When rock-salt MgO with 4 Be for Mg in 16 formula units (one quasi-random cell, (111) film at 0% biaxial strain, space group P1, pseudocubic axes a ≤ b ≤ c, single domain at 0 K and fixed strain) is calculated with LDA (remark: not checked against measurements; for one orientation of the dopants; r2SCAN+rVV10 misses the rise in permittivity seen in real (Be,Mg)O films), the secant permittivity along the film normal between ±1 MV/cm is 9.14, the out-of-plane induced polarization at 1 MV/cm is 0.72 μC cm⁻² and the energy density ∫E dP on charging to 1 MV/cm along the surface normal is 0.36 J/cm³.

When monoclinic HfO<sub>2</sub> of space group P21/c doped with La at a 6.25% cation-site fraction and F at a 3.12% anion-site fraction (fully relaxed Hf<sub>30</sub>La<sub>2</sub>O<sub>62</sub>F<sub>2</sub> supercell, one special quasi-random structure) is calculated with r2SCAN+rVV10, the mean Born effective charge on La atoms is 4.32 e, the mean Born effective charge on Hf atoms is 5.12 e, the mean Born effective charge on O atoms is -2.57 e and the mean Born effective charge on F atoms is -1.56 e.

We ran transition-state theory on PBEsol with r2SCAN+rVV10's prefactor on a single Mo adatom at a close-packed step of Mo(110) (remark: the same calculation in r2SCAN+rVV10 missed its lab check on barriers) and found that its rate constant k(25 °C) per path for descent of the step by hopping is 2.1e-15 s⁻¹, its rate constant k(100 °C) per path for descent of the step by hopping is 5.7e-10 s⁻¹, its rate constant k(250 °C) per path for descent of the step by hopping is 0.00088 s⁻¹ and its rate constant k(400 °C) per path for descent of the step by hopping is 2.4 s⁻¹.

When Ru(tmm)(CO)3 adsorbed on Ru(0001) precovered with 5.0 O per nm² (1.59 nm² cell, tmm: trimethylenemethane) is calculated with r2SCAN+rVV10//rev-vdW-DF2 (remark: the same calculation in rev-vdW-DF2 missed its lab check on clean surfaces), the ΔE<sub>ads</sub> (negative for stable adsorption) is -3.09 eV.

When the reaction H2 → H* + H* (dissociative adsorption) on pristine Cu(111) surface (slab model with a 0.88 nm² lateral cell) is calculated with rev-vdW-DF2//r2SCAN+rVV10 (remark: not checked against measurements), the adsorption energy prior to reaction, negative for binding is -0.03 eV, the energy of reaction, from isolated reactants to product is -0.05 eV and the energy of the product at the best site found, relative to the separated reactants is -0.42 eV.

When the band of the bend of OH bonded to two Hf (the lower in wavenumber of 2 such; 3 modes per cell) at the reacting site before the step O-H* + HfI4 → O-HfI3* + HI on hydroxylated (-111) surface of monoclinic HfO<sub>2</sub> with 2.3 terminal OH/nm² and 2.3 bridging OH/nm² (computational cell 1.3 nm² in area) is calculated with GGA-PBEsol (remark: not checked against measurements), the I<sub>IR</sub> per cell (E ⊥ surface) is 80 km/mol.

We ran HSE06 on r2SCAN+rVV10 geometries on Er-doped m-HfO<sub>2</sub> (P21/c), 18.8 cat% Er, with 4.69% compensating O vacancies (fully relaxed Hf<sub>26</sub>Er<sub>6</sub>O<sub>61</sub> supercell, one special quasi-random structure) (remark: not checked against measurements; the polar phase is strongly distorted) and found that its ΔE vs. Pca2_1 is -28.5 meV per formula unit.

When complex of one oxygen vacancy and 2 hydrogen atoms near the a-Al<sub>2</sub>O<sub>3</sub>/a-InGa<sub>3</sub>Zn<sub>2</sub>O<sub>8</sub> interface (depth in a-Al<sub>2</sub>O<sub>3</sub> = 1.2 Å, relative to interface 1) is calculated with r²SCAN (remark: one site in one model; the glass itself may hold the carrier; the passivant doesn't stay bonded at the defect; includes a wider rearrangement of the stack; its depth differs with its charge; the same calculation in HSE06 missed its lab check), the (+4/+2) charge transition level above the VBM of amorphous InGa<sub>3</sub>Zn<sub>2</sub>O<sub>8</sub> is 1.59 eV.

We ran r2SCAN+rVV10 on HCl/TiC(100), clean surface (coverage 0.82 per nm², reacted: split into Cl (on Ti) and H (on C), 1 Cl-H bond opened) (remark: this method missed its lab check) and found that its reactive adsorption energy from the gas (negative if exothermic) is -1.62 eV.

We ran ωB97M-V//ωB97X-D3(BJ) on cleavage of the Co(CO)<sub>2</sub>(NO)–H<sub>2</sub>O bond in gas-phase Co(CO)<sub>2</sub>(NO)(OH<sub>2</sub>) (remark: not checked against measurements; spin-contaminated) and found that its bond dissociation energy at 0 K is 0.53 eV.

When gaseous SiMeBr3⁻ (doublet, anion of: tribromo(methyl)silane) is calculated with ωB97X-D3(BJ), the lowest Hirshfeld atomic spin density among the Br atoms is 0.07 and the most positive spin population of an individual bromine atom from Hirshfeld analysis is 0.20.

We ran ωB97M-V//ωB97X-D3(BJ) on the gas-phase dissociation TaH4⁻ → TaH3⁻ + H (remark: not checked against measurements) and found that its ΔE<sub>diss</sub>(0 K) is 3.49 eV.

We ran rev-vdW-DF2 on CH<sub>3</sub>C(C)CH<sub>3</sub>/Mo<sub>5</sub>Si<sub>3</sub>(110) (Si-terminated) and found that its net QTAIM charge on the adsorbate is -1.52 e, its ΔWF on adsorption, 1.01 nm² per adsorbate is -0.50 eV and its highest harmonic wavenumber of the adsorbate is 3012 cm-1.

We ran rev-vdW-DF2//r2SCAN+rVV10 on the reaction MoOCl4 → MoOCl3* + Cl* at a full inhibitor layer of trimethoxy(propyl)silane (bound by Si(nPr)(OMe)3 → SiC5H13O2* + CH2O* + ½ H2; 2.0 per nm²) on pristine W(110) (1.48 nm² of surface per supercell) (remark: not checked against measurements; the inhibitors move aside, over an unknown barrier) and found that its TS energy relative to separated reactants is -1.97 eV.

When an interstitial Al atom in beta-Si<sub>3</sub>N<sub>4</sub> (space group P6<sub>3</sub>/m) is calculated with r²SCAN (remark: the spin is unsure; a lower state may be missing; the guest may have taken a host atom's site), the number of unpaired electrons in the 0 charge state is 1, the number of unpaired electrons in the -1 charge state is 0.0 and the on-site magnetic moment of Al in the 0 charge state, integrated over the PAW sphere is 0.00 μB.

When a H atom occupying a C lattice site in zincblende SiC (q = 0, 1 unpaired e⁻, off-site H, n<sub>def</sub> = 1 × 10²⁰ cm⁻³) is calculated with PBEsol (partly with r2SCAN force constants) + T-matrix and Boltzmann transport (remark: the same calculation in r2SCAN missed its lab check; leaves out scattering by the defect's spin or reorientation; from a small supercell, whose images affect the defect strongly), the avg. phonon-defect scattering rate (ΔIFC only, f = 2 THz) is 1.1 ns⁻¹, the avg. phonon-defect scattering rate (ΔIFC only, f = 3 THz) is 9.9 ns⁻¹, the avg. phonon-defect scattering rate (ΔIFC only, f = 4 THz) is 150 ns⁻¹, the avg. phonon-defect scattering rate (ΔIFC only, f = 6 THz) is 200 ns⁻¹, the avg. phonon-defect scattering rate (ΔIFC only, f = 8 THz) is 180 ns⁻¹ and the avg. phonon-defect scattering rate (ΔIFC only, f = 12 THz) is 130 ns⁻¹.

We ran transition-state theory on ωB97M-V//PBE0-D3(BJ) on the gas-phase reaction Ti(NMe2)4 + NH3 → Ti(NH2)(NMe2)3 + HNMe2 (remark: not checked against measurements; the barrier from the reactants' complex may be much higher) and found that its common logarithm of the pseudo-unimolecular rate constant in s⁻¹ at 200 °C with the co-reactant at 100 Pa is -4.2, its common logarithm of the pseudo-unimolecular rate constant in s⁻¹ at 300 °C with the co-reactant at 100 Pa is -3.0 and its common logarithm of the pseudo-unimolecular rate constant in s⁻¹ at 400 °C with the co-reactant at 100 Pa is -2.1.

When a free-standing (010) film of 6 cation layers cut from polar orthorhombic (Pca21) Hf0.5Zr0.5O2 (polar axis c, Hf and Zr in alternate planes, with 1 × (O replaced by NH) on each face per 27 Å² cell) is calculated with r2SCAN+rVV10 (remark: not checked against measurements), the γ<sub>surf</sub> (mean of both faces, relative to the crystal and free NH3 and H2O at 0 K) is 2.92 J/m2, the total energy referenced to the monoclinic (P21/c) bulk crystal and isolated NH<sub>3</sub> and H<sub>2</sub>O at T = 0 K is 845.3 meV per cation, the bulk energy of the parent phase with respect to monoclinic P21/c bulk is 38.7 meV per cation and the E<sub>sub</sub> per O replaced by NH (referenced to the clean slab, NH<sub>3</sub> consumed, H<sub>2</sub>O formed, negative if favored) is 1.190 eV.

We ran r²SCAN on rock-salt AlN doped with 33.3 at.% Sc (cation basis) (fully relaxed Al<sub>32</sub>Sc<sub>16</sub>N<sub>48</sub> supercell, one special quasi-random structure) (remark: the same calculation in r2SCAN+rVV10 missed its lab check) and found that its relative energy with respect to the wurtzite phase is 147.4 meV per formula unit.

When C in-diffusion at Si-terminated tetragonal WSi<sub>2</sub>(112) (1.2 C/nm², most stable site at depth ≤ 2.15 Å → most stable site at 2.15–4.3 Å depth) is calculated with rev-vdW-DF2 + harmonic transition-state theory (remark: not checked against measurements; the saddle leads to a state with a displaced host atom), the log10 of the rate coefficient in 1/s at 200 °C is -3.8, the log10 of the rate coefficient in 1/s at 300 °C is -0.8 and the log10 of the rate coefficient in 1/s at 400 °C is 1.3.

When a Ru atom occupying a Cd lattice site in wurtzite CdS is calculated with HSE06, the luminescence band width at 300 K for capture of an electron by the defect with charge +2 is 0.39 eV.

When an isolated neutral Li–Nb atom pair (lowest-lying state found, unrestricted orbitals) is calculated with scalar-relativistic CCSD(T) (remark: less sure, as one determinant describes the pair poorly; unlike r2SCAN's), the excess of α over β electrons at an interatomic distance of 2.2 Å is 4.

When In in place of one Mo atom 3.1 Å below the Si-terminated tetragonal MoSi2(112) surface is calculated with r2SCAN+rVV10 on rescaled rev-vdW-DF2 geometries (remark: the same calculation in rev-vdW-DF2 missed its lab check on pure metals; metastable, as a structure with a displaced host atom lies lower), the formation energy of substitutional In at the Mo site relative to InH<sub>3</sub>(g) − 3/2 H<sub>2</sub>(g) and Mo(s) is 2.27 eV and the E<sub>seg</sub> (vs. equivalent site 5.0 Å deep, negative when this site is preferred) is -0.60 eV.

We ran B2GP-PLYP-D3(BJ)//ωB97X-D3(BJ) on the gas-phase dissociative electron attachment e⁻ + AlMeCl → AlCl⁻ + CH3 (remark: not checked against measurements) and found that its thermodynamic threshold energy at 0 K is 1.34 eV.

When MgO (space group Fm-3m) is calculated with HSE06, the diagonal element of the isotropic on-site force-constant matrix of O is 12.8 eV/Å².

We ran PBEsol ΔSCF on r2SCAN+rVV10 geometries on a C atom (in C3H9Si; bonded to 3 H and Si; one of 3 alike) of the adsorbed product of the step O-H* + SiMe3(NMe2) → O-SiMe3* + HNMe2 on OH- and H-passivated Ge(100)-2×1 (one of each per dimer, OH lining one side of the row and H the other) (adsorption density 0.78 nm⁻²) (remark: not checked against measurements; the product may have lower forms) and found that its binding-energy offset of the C 1s XPS peak from that of C bonded to 3 H and one Si in gas-phase N-(trimethylsilyl)dimethylamine is -1.24 eV.

When gaseous TaOBr (name: bromooxotantalum) is calculated with r2SCAN-D4//ωB97X-D3(BJ) (remark: not checked against measurements; a ground state's spin is unsure), the ionisation energy (vertical) is 8.09 eV, the adiabatic IE is 7.83 eV, the vertical electron affinity is 1.68 eV and the EA_adiab is 1.77 eV.

We ran ωB97X-D3(BJ) on gaseous IO⁺ (triplet, cation of: iodine monoxide) and found that its zero-point vibrational energy is 0.055 eV and its vibrational wavenumber in the harmonic approximation is 888 cm-1.

When the deprotonation of [TaF<sub>2</sub>(OH)<sub>3</sub>(H<sub>2</sub>O)] to [TaF<sub>2</sub>(OH)<sub>4</sub>]⁻ and H⁺ in aqueous solution is calculated with r2SCAN-D4/SMD//B3LYP-D4 with no outer waters and a literature proton hydration energy (remark: the same calculation in ωB97M-V/SMD missed its lab check; the method's mean absolute error on like measurements is 4.0 log units), the pK_a at 25 °C is 3.5.

When HN(CH<sub>3</sub>)<sub>2</sub> adsorbed on (10-11)-oriented ε-TaN terminated by nitrogen atoms is calculated with rev-vdW-DF2, the adsorption-induced change in zero-point energy is 0.08 eV, the net QTAIM charge on the adsorbate is 0.04 e, the ΔWF on adsorption, 1.12 nm² per adsorbate is -0.87 eV and the highest harmonic wavenumber of the adsorbate is 3263 cm-1.

When a substrate-free ZrO<sub>2</sub> film 6 cation layers thick, cut parallel to the (100) plane of the monoclinic P21/c crystal (1 O adsorbed as peroxide per 28 Å² cell on each surface) is calculated with HSE06 on r2SCAN+rVV10 geometries (remark: not checked against measurements; the k-mesh can miss a band edge), the ionisation energy (mean of both faces) is 8.11 eV, the average electron affinity (EA) of the top and bottom surfaces is 3.35 eV and the calculated electronic band gap (counting any surface states) is 4.76 eV.

We ran r²SCAN on Ta (space group Im-3m) (under a constant hydrostatic tension of 2 GPa, in tension along [111], other stresses relaxed, stress and strain counted from the hydrostatic state) and found that its transverse strain ε<sub>⊥</sub> orthogonal to [1-10] and the load under an applied tensile strain of 1% is -0.3 %, its transverse strain ε<sub>⊥</sub> orthogonal to [1-10] and the load under an applied tensile strain of 2.5% is -0.8 %, its transverse strain ε<sub>⊥</sub> orthogonal to [1-10] and the load under an applied tensile strain of 5% is -1.6 %, its transverse strain ε<sub>⊥</sub> orthogonal to [1-10] and the load under an applied tensile strain of 7.5% is -2.4 % and its transverse strain ε<sub>⊥</sub> orthogonal to [1-10] and the load under an applied tensile strain of 8.8% is -2.9 %.